DFT results

[DFT (PBEsol)] Co5Si6 (Immm): lowest optical-branch frequency at the BZ center (negative for an imaginary mode) = 129.3 cm-1
[HSE06+D3] C6H14N4O6 (P21/c), (100)-plane biaxial strain: +4.5%, cell clamped out of plane: calculated energy gap = 4.8 eV
[hybrid DFT (HSE06)] Pb4SSeTe2 (Imm2): heat of formation = -0.5 eV per atom
[PET-MAD-S 1.6 (machine-learned potential)] Cu2CdSnTe4 (Aem2): bulk modulus = 44 GPa
[MACE-MPA-0 (machine-learned potential)] Hf2ZrNi4Sb4 (I-42m): elastic stiffness constant C44 = 58.79 GPa, polycrystalline Poisson's ratio ν (Hill average) = 0.276, longitudinal acoustic velocity (polycrystalline average) = 4.779 km/s, transverse wave speed cT in a polycrystalline solid = 2.658 km/s, elastic Debye temperature θD = 323.8 K
[MS1] ScSiO (R-3m): strong-absorption edge at α = 10 × 10⁴ cm⁻¹ = 1.815 eV, R(589 nm) = 35.54 %, refractive index at a wavelength of 589 nm = 3.656, Im(ñ) at 589 nm = 1.004, refractive index at a wavelength of 193 nm = 1.843, Im(ñ) at 193 nm = 1.928
[DFT (PBEsol)] Hg3BeTe4 (R3m): elastic stiffness constant C44 = 15.10 GPa, polycrystalline Poisson's ratio ν (Hill average) = 0.342, longitudinal acoustic velocity (polycrystalline average) = 2.973 km/s, transverse wave speed cT in a polycrystalline solid = 1.456 km/s, elastic Debye temperature θD = 154.3 K
[rSCAN] Re3Ir (Pm-3m), keeping the Mn3Ir lattice: calculated energy gap = 0.0 eV
[BEEF-vdW] LuGaO3 (Pm-3m): volume per atom = 11 A^3/atom
[DFT-LDA] Mn2AlGa (P4/mmm), keeping the Mn2CuGa lattice: D(E) averaged from about 0.2 eV below to about 0.2 eV above EF = 0.676 states/eV per atom, mean magnitude of the group velocity on the Fermi surface = 3.541 10⁵ m/s, spin polarisation of the electronic states near the Fermi level = -0.33 %, max. atomic spin moment ms = 1.973 Bohr magnetons, magneto-crystalline anisotropy energy per atom (positive values indicate an easy axis) = 0.021 meV per atom, MAE per unit volume (positive for easy-axis anisotropy) = 0.293 MJ/m³
[SevenNet-l3i5 (machine-learned potential)] NaAgGaAlO4 (I-4), I-4 ordering, 100% unlike pairs: volume per atom = 13 A^3/atom
[rev-vdW-DF2] TiZrS2Se2 (P-3m1): calculated energy gap = 0.0 eV
[DFT (r2SCAN)] Cu4Ag3Sn3 (P3m1), (0001)-plane biaxial strain: -4.5%, cell clamped out of plane: average distance from each atom to its closest neighbor = 2.507 angstrom, shortest Cu–X distance (X in the first shell) = 2.397 angstrom, maximum distance from Cu to its first-shell neighbors = 2.710 angstrom
[PET-OMat-S (machine-learned potential)] Cd3SnHgSe5 (R3m): volume per atom = 25 A^3/atom
[BLYP] Pd3InSn2 (P-6m2) (remark: doubtful: it includes the strain energy of another functional's geometry): relative energy vs. the P6/mmm ordering with 60% heteroatomic pairs = 40.08 meV per atom
[DFT (r2SCAN)] In2TiBr2I4 (C2/m): volume per atom = 36 A^3/atom
[DFT (r2SCAN)] Pd3Au2Al (Cmmm), (001) in-plane biaxial strain of -2%: volume per atom = 15 A^3/atom
[M06-HF] CuAlSiTe4 (I-4), (001) in-plane biaxial strain of -3%: calculated energy gap = 6.0 eV
[HSE06+D3(BJ)] In3TeS2 (P-3m1), keeping the Bi3TeS2 lattice: D(E) averaged from about 0.4 eV below to about 0.4 eV above EF = 0.262 states/eV per atom
[DFT (PBEsol)] HfSi6C3Ge4 (Cm): ρ = 5.322 g/cm^3, average distance from each atom to its closest neighbor = 2.125 angstrom, lattice constant a = 10.92 angstrom, b lattice parameter = 3.058 angstrom, c = 12.59 angstrom, lattice angle β of the conventional cell = 92.54 deg
[rev-vdW-DF2] TaS2 (R-3m), -2% uniaxial strain along [11-20]: D(E) averaged from about 0.2 eV below to about 0.2 eV above EF = 0.487 states/eV per atom, mean magnitude of the group velocity on the Fermi surface = 5.330 10⁵ m/s, E_strain = 4.196 meV per atom, longitudinal stress in uniaxial tension (+) or compression (−) = -3.351 GPa
[PET-OMat-S (machine-learned potential)] WCr4Al (F-43m): volume per atom = 13 A^3/atom
[DFT (r2SCAN)] CdAuF5 (P-1): lowest optical-branch frequency at the BZ center (negative for an imaginary mode) = 54.81 cm-1, one-third of the trace of the high-frequency dielectric tensor = 2.629, zero-frequency electronic refractive index (directional average) = 1.621
[DFT (r2SCAN)] Ba4PBiSe (I4mm): volume per atom = 44 A^3/atom